Computed values

ordered In0.2Al0.8P (space group I-4)
functional: LAK
hole effective mass (harmonic mean over directions): 0.369 m0

Na2CdPbS2Se2 (space group Fmm2)
functional: PBEsol+D3
remark: doubtful: the gap is so narrow that the bands may be inverted
hole effective mass (harmonic mean over directions): 1.158 m0

Cs2Rb2TeHI (space group Imm2)
functional: GGA-PBEsol
hole effective mass (harmonic mean over directions): 1.361 m0
isotropic shear modulus μ (Hill approximation): 5.73 GPa
VRH-averaged elastic modulus E: 14.77 GPa
highest zone-center phonon frequency of the computed cell: 675.3 cm-1
formation energy referenced to the I4mm phases of Cs4TeHI and Rb4TeHI: 5.509 meV/atom
polycrystalline Poisson's ratio ν (Hill average): 0.289

TiAs2O6Br2 (space group P-3)
functional: LDA
remark: doubtful
hole effective mass (harmonic mean over directions): 2.250 m0

LiIO3 (space group Pmn21)
functional: LDA
hole effective mass (harmonic mean over directions): 1.679 m0

Sr2Ca2Mg2As3P (space group Cm)
functional: GGA-PBEsol
hole effective mass (harmonic mean over directions): 0.305 m0
isotropic shear modulus μ (Hill approximation): 30.62 GPa
VRH-averaged elastic modulus E: 74.87 GPa
highest zone-center phonon frequency of the computed cell: 304.5 cm-1
formation energy referenced to the Cmc21 phases of SrCaMgP2 and SrCaMgAs2: 1.883 meV/atom
polycrystalline Poisson's ratio ν (Hill average): 0.223

CaAg2GeS4 (space group I222)
functional: GGA-PBEsol
remark: doubtful: the gap is so narrow that the bands may be inverted
hole effective mass (harmonic mean over directions): 0.385 m0

Zr3P2O3 (space group Cmcm)
functional: r²SCAN
remark: doubtful
hole effective mass (harmonic mean over directions): 1.439 m0

Sn2GeSiO8 (space group C2/m)
functional: GGA-PBEsol
hole effective mass (harmonic mean over directions): 1.364 m0
isotropic shear modulus μ (Hill approximation): 116.3 GPa
VRH-averaged elastic modulus E: 297.7 GPa
polycrystalline Poisson's ratio ν (Hill average): 0.279
longitudinal wave speed cL in a polycrystal: 7.805 km s⁻¹

MgAg2SnS4 (space group P-42m)
functional: LDA
hole effective mass (harmonic mean over directions): 0.256 m0

Cs4H4TeSSe2 (space group Cm)
functional: LDA
remark: doubtful
hole effective mass (harmonic mean over directions): 0.865 m0

AgSeO3 (space group P21/m)
functional: HSEsol
remark: doubtful
hole effective mass (harmonic mean over directions): 2.503 m0

BiSb3In4O12 (space group Pm)
functional: r²SCAN
remark: doubtful
hole effective mass (harmonic mean over directions): 2.359 m0

SrGaTlS4 (space group P4/nbm)
functional: r²SCAN+D3(BJ)-ATM+SOC
hole effective mass (harmonic mean over directions): 1.038 m0

Sc2SSeH2 (space group P-3m1)
functional: r²SCAN
hole effective mass (harmonic mean over directions): 0.187 m0

Zr4Fe2Pd2Bi3Sb (space group C2)
functional: r²SCAN
hole effective mass (harmonic mean over directions): 1.255 m0